Calculations on palladium (111) surface, bare before adsorption, with 3.8 × 10¹⁴ H atoms/cm² adsorbed (0.79 nm² supercell) with r2SCAN+rVV10 (remark: its electronic state is in doubt; r2SCAN+rVV10's magnetism here may be an artefact) yield a ⟨Q_Bader⟩ for added H bound to 3 Pd at an fcc site of -0.11 e and an average H-Pd bond length for added H at an fcc hollow site bonded to 3 Pd of 1.795 Å.
With harmonic transition-state theory on rev-vdW-DF2, we obtain for the reaction Mo((CH3)3CN)2(N(CH3)2)2* → Mo((CH3)3CN)2(N(CH3)2)* + N(CH3)2* on Mo(110) precovered with 3.4 N(CH3)2 per nm² (supercell area of 1.75 nm²) (remark: this method missed its lab check on clean surfaces' barriers; may be too fast, as any rise to the separated fragments isn't counted) a base-10 logarithm of the forward reaction rate constant in s⁻¹ at 200 °C of -2.4, a base-10 logarithm of the forward reaction rate constant in s⁻¹ at 300 °C of -1.0, a base-10 logarithm of the forward reaction rate constant in s⁻¹ at 400 °C of 0.1 and a common logarithm of the reaction probability per surface collision from the gas phase at 300 °C, layer blocking not included of -15.9.
Calculations on gaseous Zn(iBu) (name: isobutylzinc) with ωB97X-D3(BJ) yield a Zn Hirshfeld charge of 0.17 e, a Hirshfeld charge on the isobutyl ligand of -0.18 e, a Hirshfeld spin density on Zn of 0.72 and a Hirshfeld spin population on the isobutyl ligand of 0.28.
With r2SCAN+rVV10, we obtain for the reaction O-H* + RuCp2 → O-Ru(C5H5)* + CpH (first ligand exchange) on α-cristobalite SiO2(101) with 4.9 single silanols per nm² (1.63 nm² cell) a ZPE contribution to the surface reaction barrier E_a, referenced to the adsorbed reactant of -0.06 eV, a ΔE_ZPE of the TS with respect to the separated reactants of -0.05 eV, a zero-point energy correction to the adsorption energy before reaction of 0.01 eV and a zero-point vibrational energy (ZPVE) correction to the reaction energy between separated reactants and separated products of -0.07 eV.